DFT results

compound, space group, system, method, calculated band gap [eV], experiment
lead tin selenide Pb4SnSe5, C2/m, -, r2SCAN, 0.40, -
GaPOS3, P1, uniaxially strained by -2.4% along [001], mTASK, 4.34, -
nickel gallium arsenide Ni4GaAs3, P-6m2, -, HSE12s+SOC, 0.00, -
K2ThBr6, P-31m, -1% uniaxial strain along [11-20], HSEsol, 5.55, -
K3Li2I5, Imm2, -, HSE06, 4.75, -
Al3B4N7, R3m, at 10 GPa, sX-LDA, 4.06, -
palladium boride Pd2B, I4/mcm, -, PBEsol+DMFT, 0.00, -
Hf2TiFe6Sn3, Immm, -, r2SCAN, 0.37, -
lanthanum gold germanide LaAuGe, P-6m2, -, M06-SX, 0.00, -
scandium indium nitride Sc2InN3, I4/mmm, (001) in-plane biaxial strain of +2.25%, r2SCAN, 1.00, -
KTlAgTaSe4, I222, -, HSE06, 2.57, -
SnHfO3, R3m, -3% biaxial strain in the (0001) plane, HSE06, 3.73, -
B2NP, Pmn2_1, -, r2SCAN, 0.59, -
RbMgH2F, P4/mmm, "+2.25% uniaxial strain along [110], other dimensions held", PBEsol+D4, 2.48, -
silver magnesium gallium telluride AgMg2GaTe4, I-42m, -, evGW0@PBEsol, 2.26, -
magnesium zinc selenide MgZn3Se4, P-43m, -, DD-r2SCANH, 3.01, -
2H-silver aluminum oxide, -, (11-20) in-plane biaxial strain of +0.75%, PBEsol, 1.46, "unstrained AgAlO2 (β, cristobalite type): band gap 2.83 eV"
GaRh3 intermetallic, I4/mmm, -, HSE06, 0.00, -
ZrSnS2Te2, P3m1, uniaxially strained by -1.5% along [11-20], LDA, 0.00, -
In2GaAsSb2, P3m1, -, WC, 0.00, -
BeZnSeTe, Pmm2, uniaxially strained by +1.5% along [001], PBEsol, 1.35, -
cobalt palladium silicide CoPd3Si8, Cmmm, -, optB86b-vdW, 0.00, -
ScZrSi2As2, P4mm, -, HSE06, 0.00, -
KInSe, Cmcm, on the lattice of KAuSe, r2SCAN, 0.00, -
CuGeP2, I-42d, -, PBEsol, 0.00, -
Y2SSeH2, P-3m1, -, QSGW, 3.30, -
InHOSe, P2_1/m, cell parameters taken from LuHOSe, CAM-B3LYP, 3.04, -
TaGa2Al3 intermetallic, P-4m2, -, HSE06, 0.00, -
nickel zinc germanide Ni2ZnGe, P4/mmm, -, PBEsol, 0.00, -
theta-aluminium oxide, -, under 3 GPa pressure, DD-r2SCANH, 8.60, "Al2O3 (θ, C2/m) at ambient pressure: band gap 7.4 eV"
GaBrI2, C2/m, under 4.5 GPa pressure, r2SCAN, 2.52, -
SrAg2GaSn intermetallic, I4mm, -, HISS, 0.00, -